Computed values

- AuBrF6 (P21): r2SCAN+rVV10 heat of formation -1.07 eV per atom
- Y6PdBr10 (P-1): r2SCAN + SOC (remark: The undoped crystal's own electrons and holes change the coefficient by 10 μV/K or more up to 10¹⁹ per cm³ at 600 K and up to 10²⁰ at 900 K, and the second set's often at heavier doping and lower temperature too. Those values, of which some even have their sign reversed, hang on the gap, and on giving electrons and holes the same relaxation time. r2SCAN usually makes a gap too narrow. HSE06 gives these bands a gap of 0.72 eV) S_undoped(300 K) with DOS scattering -489 μV K⁻¹, S_undoped(600 K) with DOS scattering -283 μV K⁻¹, S_undoped(900 K) with DOS scattering -224 μV K⁻¹
- beta-BaZr(PO4)2, valence-band holes: r2SCAN + SOC (remark: The holes are so heavy that they may hop rather than move in bands, which the calculation assumes) (PF/τ)_max (300 K) 17 ×10¹⁰ W/(m K² s), (PF/τ)_max (600 K) 21 ×10¹⁰ W/(m K² s), (PF/τ)_max (900 K) 25 ×10¹⁰ W/(m K² s)
- pyrochlore Lu2Ti2O7, conduction electrons: r2SCAN + SOC peak relaxation-time-normalized power factor at 300 K with S at least 100 μV K⁻¹ in absolute value 7.6 ×10¹⁰ W/(m K² s)
- ordered In0.5Ga0.5As0.5P0.5 (R3m), T/K = 300: r2SCAN+rVV10 median mean free path of heat-carrying phonons 240 nm, v_median of heat-carrying phonons 2.5 km/s, τ_median of heat-conducting phonons 110 ps
- GdBi2O4I (P4/mmm), T/K = 600: r2SCAN median phonon group velocity (heat-carrying modes, minimum-κ direction) 1.5 km/s, median phonon scattering time for heat-carrying modes in the direction of poorest heat conduction 20 ps
- Cd2PCl2 (P21/c): r2SCAN rms displacement u_rms of Cd along [100] at T = 298 K 0.136 Å, root-mean-square displacement of cadmium atoms along b at 298 K 0.170 Å, Cd c-axis RMS displacement at 298 K 0.161 Å, rms displacement u_rms of P along [100] at T = 298 K 0.103 Å, root-mean-square displacement of phosphorus atoms along b at 298 K 0.098 Å, P c-axis RMS displacement at 298 K 0.104 Å
- Cs2MoCl6 (Fm-3m): r2SCAN+U+rVV10 maximum phonon frequency 348 cm^-1, frequency of the uppermost LO branch as q → 0 345 cm^-1, mean vibrational frequency 144 cm^-1, first-moment Debye temperature 276 K, width of the largest phonon bandgap 40 cm^-1, E_ZPE 26.7 meV atom⁻¹